Formula; Space group; Method; Result
trigonal BNbS; P-3m1; r2SCAN+rVV10; "monolayer thickness excluding van der Waals radii 6.44 Å; lattice strain on going from bulk to free-standing monolayer 0.0 %; interlayer spacing in the crystal 9.53 Å; shortest interatomic distance between layers 3.60 Å"
NiPSe3; C2/m; r2SCAN+rVV10; "monolayer thickness excluding van der Waals radii 3.18 Å; lattice strain on going from bulk to free-standing monolayer 0.0 %; interlayer spacing in the crystal 6.59 Å; shortest interatomic distance between layers 3.91 Å"
orthorhombic C8H5KO4; Pca21; r2SCAN+rVV10; "monolayer thickness excluding van der Waals radii 14.14 Å; interlayer spacing in the crystal 13.06 Å; shortest interatomic distance between layers 2.33 Å"
InSiS3; C2/m; r2SCAN+rVV10; "monolayer thickness excluding van der Waals radii 8.55 Å; interlayer spacing in the crystal 10.34 Å; shortest interatomic distance between layers 3.60 Å"
trigonal BrIrSe; P3m1; r2SCAN+rVV10; "monolayer thickness excluding van der Waals radii 2.86 Å; lattice strain on going from bulk to free-standing monolayer -0.5 %; interlayer spacing in the crystal 5.95 Å; shortest interatomic distance between layers 3.77 Å"
trigonal ClI7Pu3; P3m1; r2SCAN+rVV10; "monolayer thickness excluding van der Waals radii 3.62 Å; interlayer spacing in the crystal 6.83 Å; shortest interatomic distance between layers 4.16 Å"
orthorhombic Te5Ti; Cmcm; r2SCAN+rVV10; "monolayer thickness excluding van der Waals radii 5.05 Å; interlayer spacing in the crystal 7.21 Å; shortest interatomic distance between layers 4.22 Å"
monoclinic CoNb2S2Se4; C2/m; r2SCAN+rVV10; "monolayer thickness excluding van der Waals radii 3.41 Å; interlayer spacing in the crystal 6.09 Å; shortest interatomic distance between layers 3.54 Å"
monoclinic CdClIO2Pb2; Cm; r2SCAN+rVV10; "monolayer thickness excluding van der Waals radii 4.11 Å; interlayer spacing in the crystal 6.80 Å; shortest interatomic distance between layers 3.72 Å"
Mn2Se3S; Pm; r2SCAN+rVV10; "monolayer thickness excluding van der Waals radii 2.86 Å; interlayer spacing in the crystal 5.66 Å; shortest interatomic distance between layers 3.47 Å"
monoclinic O3PdSe; P21/m; r2SCAN+rVV10; "monolayer thickness excluding van der Waals radii 4.00 Å; interlayer spacing in the crystal 6.07 Å; shortest interatomic distance between layers 2.90 Å"
GeSiSe3; P-31m; r2SCAN+rVV10; "monolayer thickness excluding van der Waals radii 3.51 Å; lattice strain on going from bulk to free-standing monolayer -0.2 %; interlayer spacing in the crystal 6.65 Å; shortest interatomic distance between layers 3.72 Å"
NiSnBi; R-3m; r2SCAN+rVV10; "monolayer thickness excluding van der Waals radii 6.06 Å; lattice strain on going from bulk to free-standing monolayer -0.9 %; interlayer spacing in the crystal 8.83 Å; shortest interatomic distance between layers 3.72 Å"
monoclinic AsGeP; P21; r2SCAN+rVV10; "monolayer thickness excluding van der Waals radii 3.08 Å; interlayer spacing in the crystal 5.18 Å; shortest interatomic distance between layers 3.47 Å"
monoclinic CuF6Ga; C2/m; r2SCAN+rVV10; "monolayer thickness excluding van der Waals radii 2.46 Å; interlayer spacing in the crystal 4.13 Å; shortest interatomic distance between layers 2.89 Å"
tetragonal FIn; P4/nmm; r2SCAN+rVV10; "monolayer thickness excluding van der Waals radii 2.93 Å; lattice strain on going from bulk to free-standing monolayer -1.1 %; interlayer spacing in the crystal 4.87 Å; shortest interatomic distance between layers 3.41 Å"
monoclinic Nb2TaTe6; C2/m; r2SCAN+rVV10; "monolayer thickness excluding van der Waals radii 3.81 Å; lattice strain on going from bulk to free-standing monolayer 0.0 %; interlayer spacing in the crystal 6.88 Å; shortest interatomic distance between layers 3.84 Å"
monoclinic PS4V; C2/m; r2SCAN+rVV10; "monolayer thickness excluding van der Waals radii 2.61 Å; lattice strain on going from bulk to free-standing monolayer 0.0 %; interlayer spacing in the crystal 5.66 Å; shortest interatomic distance between layers 3.57 Å"
monoclinic Zn(H2PO4)2·2H2O; P21/c; r2SCAN+rVV10; "monolayer thickness excluding van der Waals radii 4.91 Å; interlayer spacing in the crystal 4.30 Å; shortest interatomic distance between layers 1.65 Å"
orthorhombic C10H8CdCl2N2; Pban; r2SCAN+rVV10; "monolayer thickness excluding van der Waals radii 4.07 Å; interlayer spacing in the crystal 6.00 Å; shortest interatomic distance between layers 2.59 Å"
triclinic F8O2V2Zn; P-1; r2SCAN+rVV10; "monolayer thickness excluding van der Waals radii 6.05 Å; interlayer spacing in the crystal 6.49 Å; shortest interatomic distance between layers 2.89 Å"
monoclinic HfSe4Te; C2/m; r2SCAN+rVV10; "monolayer thickness excluding van der Waals radii 3.19 Å; lattice strain on going from bulk to free-standing monolayer 0.0 %; interlayer spacing in the crystal 6.16 Å; shortest interatomic distance between layers 3.65 Å"
monoclinic CH3O3PSn; P21/c; r2SCAN+rVV10; "monolayer thickness excluding van der Waals radii 6.68 Å; interlayer spacing in the crystal 7.54 Å; shortest interatomic distance between layers 2.46 Å"
monoclinic Br4CaGe; C2; r2SCAN+rVV10; "monolayer thickness excluding van der Waals radii 3.17 Å; lattice strain on going from bulk to free-standing monolayer 0.0 %; interlayer spacing in the crystal 6.25 Å; shortest interatomic distance between layers 3.90 Å"